Simulation summary

[r²SCAN] hexagonal Co2Fe3Y(10-11) surface (No. 191): surface energy = 2.1 J/m2
[GGA-PBEsol] antiperovskite AlCFe3(310) surface: surface energy = 2.8 J/m2
[r²SCAN] cubic CoFeGeMn(210) surface (No. 216): surface energy = 1.8 J/m2
[r²SCAN] cubic Co3MnV4(111) surface (No. 229): surface energy = 2.9 J/m2
[r²SCAN] tetragonal FeO4V2(103) surface (No. 141): surface energy = 1.4 J/m2
[GGA-PBEsol] ThCr2Ge2 (I4/mmm), (001) surface: surface energy = 1.9 J/m2
[r²SCAN] orthorhombic K3MoN3(100) surface (No. 63): surface energy = 0.7 J/m2
[r²SCAN] monoclinic N2S2SeY4(001) surface (No. 12): surface energy = 0.8 J/m2
[r²SCAN] tetragonal B4Be4H21Li(101) surface (No. 81): surface energy = 0.1 J/m2
[r²SCAN] tetragonal B2BeFe5(112) surface (No. 140): surface energy = 2.8 J/m2
[r²SCAN] tetragonal CaNi4P2(100) surface (No. 136), non-spin-polarized: surface energy = 1.6 J/m2
[r2SCAN+U+rVV10] tetragonal Cu3O4V(112) surface (No. 121): surface energy = 0.7 J/m2
[GGA-PBEsol] rhombohedral BiHfIrPt3Sb3Sc3(02-21) surface (No. 160) (remark: may be polar): surface energy = 1.5 J/m2
[r2SCAN+rVV10] orthorhombic K2Se3Sn2(110) surface (No. 59) (remark: perhaps lowered by a distortion): surface energy = 0.2 J/m2
[r²SCAN] orthorhombic CuMn2(111) surface (No. 70): surface energy = 1.9 J/m2
[r²SCAN] rhombohedral Co3NiU4(01-15) surface (No. 160): surface energy = 2.1 J/m2
[r2SCAN+rVV10] 1T-MoS2(10-11) surface (remark: perhaps lowered by a distortion): surface energy = 0.3 J/m2
[r²SCAN] trigonal FeNb2(10-14) surface (No. 164): surface energy = 2.5 J/m2
[r²SCAN] cubic TiVZn6(111) surface (No. 225): surface energy = 1.5 J/m2
[r²SCAN] rhombohedral In2MgSb2Sn2(10-14) surface (No. 166): surface energy = 0.5 J/m2
[r2SCAN+rVV10] Y2Rh2IrAuHg2 (Pmmm), (010) surface: surface energy = 1.7 J/m2
[r²SCAN] hexagonal Fe3LuScV(10-11) surface (No. 186): surface energy = 1.9 J/m2
[r²SCAN] cubic BaPd4Sn12(111) surface (No. 204): surface energy = 0.7 J/m2
[r²SCAN] orthorhombic AlCrMn2Nb3Si2(120) surface (No. 38): surface energy = 2.4 J/m2
[r²SCAN] hexagonal Si2V(10-11) surface: surface energy = 2.1 J/m2
[r²SCAN] rhombohedral As2BaCd2O8(10-17) surface (No. 148) (remark: perhaps lowered by a distortion): surface energy = 0.6 J/m2
[r²SCAN] hexagonal MnSb3Ti2(10-13) surface (No. 194): surface energy = 1.0 J/m2
[r²SCAN] chi-Co3W(20-21) surface: surface energy = 3.0 J/m2
[r2SCAN+rVV10] monoclinic H2HfMgO4(001) surface (No. 14): surface energy = 1.2 J/m2
[r²SCAN] triclinic Lu2OsReRu8Sn5Ta3(032) surface (No. 1): surface energy = 2.1 J/m2
[r²SCAN] orthorhombic CsFeMoO5(210) surface (No. 19): surface energy = 0.5 J/m2
[r²SCAN] rhombohedral CuNiO3(01-15) surface (No. 161) (remark: may be polar): surface energy = 1.4 J/m2